{"formula": "short-circuited W(110)/ZrO2(001)/W(110) capacitor with a polar Pca2_1 film", "case": "8 cation planes thick, bcc W strained to fit the film, abrupt single-domain model, polarization counted from cubic fluorite, with 1/2 O removed and 1/2 F added for each outermost cation at its top interface, polarized away from the top interface, planes counted from the interface that the polarization points away from", "xc": "r2SCAN+rVV10", "remark": "not checked against measurements", "layer-resolved out-of-plane cation–anion polar shift (cation layer 2) [Å]": 0.30, "layer-resolved out-of-plane cation–anion polar shift (cation layer 3) [Å]": 0.31, "layer-resolved out-of-plane cation–anion polar shift (cation layer 4) [Å]": 0.31, "layer-resolved out-of-plane cation–anion polar shift (cation layer 5) [Å]": 0.32, "layer-resolved out-of-plane cation–anion polar shift (cation layer 6) [Å]": 0.32, "layer-resolved out-of-plane cation–anion polar shift (cation layer 7) [Å]": 0.32}
{"formula": "short-circuited IrO2(100)/Pca2_1-Hf0.5Zr0.5O2(001)/IrO2(100) heterostructure with each electrode terminated by its O plane", "case": "8 cation planes thick, ordered alloy, rutile IrO2 strained to fit the film, abrupt single-domain model, polarization counted from cubic fluorite, with 1/2 N added for each outermost cation at its top interface, polarized away from the top interface, planes counted from the interface that the polarization points away from", "xc": "r2SCAN+rVV10", "remark": "not checked against measurements; an electrode reconstructed", "layer-resolved out-of-plane cation–anion polar shift (cation layer 2) [Å]": 0.17, "layer-resolved out-of-plane cation–anion polar shift (cation layer 3) [Å]": 0.22, "layer-resolved out-of-plane cation–anion polar shift (cation layer 4) [Å]": 0.22, "layer-resolved out-of-plane cation–anion polar shift (cation layer 5) [Å]": 0.22, "layer-resolved out-of-plane cation–anion polar shift (cation layer 6) [Å]": 0.21, "layer-resolved out-of-plane cation–anion polar shift (cation layer 7) [Å]": 0.20}
{"formula": "short-circuited Pt(110)/ZrO2(001)/Pt(110) capacitor with a polar Pca2_1 film", "case": "8 cation planes thick, fcc Pt strained to fit the film, abrupt single-domain model, polarization counted from cubic fluorite, polarized from bottom to top, with one O moved from the film's outermost layer into the electrode at the top interface, one per 80 Å², neutral cell, planes counted from the interface that the polarization points away from", "xc": "r2SCAN+rVV10", "remark": "not checked against measurements; the electrode is strained by up to 5.3%; an electrode reconstructed; the defect may be spread over several sites", "layer-resolved out-of-plane cation–anion polar shift (cation layer 2) [Å]": 0.33, "layer-resolved out-of-plane cation–anion polar shift (cation layer 3) [Å]": 0.33, "layer-resolved out-of-plane cation–anion polar shift (cation layer 4) [Å]": 0.33, "layer-resolved out-of-plane cation–anion polar shift (cation layer 5) [Å]": 0.34, "layer-resolved out-of-plane cation–anion polar shift (cation layer 6) [Å]": 0.35, "layer-resolved out-of-plane cation–anion polar shift (cation layer 7) [Å]": 0.36}
{"formula": "short-circuited Al(110)/ZrO2(001)/Al(110) capacitor with a polar Pca2_1 film", "case": "8 cation planes thick, fcc Al strained to fit the film, abrupt single-domain model, polarization counted from cubic fluorite, polarized from bottom to top, with one O moved from the film's outermost layer into the electrode at the bottom interface, one per 80 Å², neutral cell, planes counted from the interface that the polarization points away from", "xc": "r2SCAN+rVV10", "remark": "not checked against measurements; the electrode is strained by up to 6.5%; an electrode reconstructed", "layer-resolved out-of-plane cation–anion polar shift (cation layer 2) [Å]": 0.29, "layer-resolved out-of-plane cation–anion polar shift (cation layer 3) [Å]": 0.29, "layer-resolved out-of-plane cation–anion polar shift (cation layer 4) [Å]": 0.30, "layer-resolved out-of-plane cation–anion polar shift (cation layer 5) [Å]": 0.30, "layer-resolved out-of-plane cation–anion polar shift (cation layer 6) [Å]": 0.30, "layer-resolved out-of-plane cation–anion polar shift (cation layer 7) [Å]": 0.31}
{"formula": "short-circuited Rh(110)/HfO2(001)/Rh(110) capacitor with a polar Pca2_1 film", "case": "8 cation planes thick, fcc Rh strained to fit the film, abrupt single-domain model, polarization counted from cubic fluorite, polarized from bottom to top, with one O moved from the film's outermost layer into the electrode at the top interface, one per 79 Å², neutral cell, planes counted from the interface that the polarization points away from", "xc": "r2SCAN+rVV10", "remark": "not checked against measurements", "layer-resolved out-of-plane cation–anion polar shift (cation layer 2) [Å]": 0.29, "layer-resolved out-of-plane cation–anion polar shift (cation layer 3) [Å]": 0.30, "layer-resolved out-of-plane cation–anion polar shift (cation layer 4) [Å]": 0.29, "layer-resolved out-of-plane cation–anion polar shift (cation layer 5) [Å]": 0.30, "layer-resolved out-of-plane cation–anion polar shift (cation layer 6) [Å]": 0.30, "layer-resolved out-of-plane cation–anion polar shift (cation layer 7) [Å]": 0.32}